Simulation summary

HSE06 with spin-orbit coupling run on In2BiSe in I41/amd, No. 141 finished: SOC-induced band gap narrowing (HSE06) = 0.00 eV
HSE06 with spin-orbit coupling run on AgBiGeTe3 in Imm2, No. 44 finished: SOC-induced band gap narrowing (HSE06) = 0.00 eV
HSE06 with spin-orbit coupling run on Ac3SnSe2 in C2/c finished: SOC-induced band gap narrowing (HSE06) = 0.00 eV
HSE06 with spin-orbit coupling run on Lu3BiSe2 in P-3m1, No. 164 finished: SOC-induced band gap narrowing (HSE06) = 0.00 eV
HSE06 with spin-orbit coupling run on maslovite (BiPtTe) finished: SOC-induced band gap narrowing (HSE06) = 0.00 eV
HSE06 with spin-orbit coupling run on BaBiAs2 in C2/m, No. 12 finished: SOC-induced band gap narrowing (HSE06) = 0.00 eV
HSE06 with spin-orbit coupling run on SrAg2Bi2 in P4/nmm, No. 129 finished: SOC-induced band gap narrowing (HSE06) = 0.00 eV
HSE06 with spin-orbit coupling run on Pt2CdSb in Pbcm, No. 57 finished: SOC-induced band gap narrowing (HSE06) = 0.00 eV
HSE06 with spin-orbit coupling run on Ag3BiSe4 in C2/m finished: SOC-induced band gap narrowing (HSE06) = 0.00 eV
HSE06 with spin-orbit coupling run on BiInTe in P-3m1, No. 164 finished: SOC-induced band gap narrowing (HSE06) = 0.00 eV
HSE06 with spin-orbit coupling run on PbPtTe in P213 finished: SOC-induced band gap narrowing (HSE06) = 0.00 eV
HSE06 with spin-orbit coupling run on In3Al8SbP12 in P1, No. 1 finished: SOC-induced band gap narrowing (HSE06) = 0.00 eV